First-principles data

tetragonal MnPd4Al5 intermetallic [P4/mmm, #123]; SevenNet-0 (machine-learned potential); formation energy per atom -0.79 eV per atom
monoclinic CuCdAlS3 (copper cadmium aluminum sulfide) [Cm, #8], (010)-oriented surface, d_slab = 7.6 Å; HISS; computed direct band gap 3.264 eV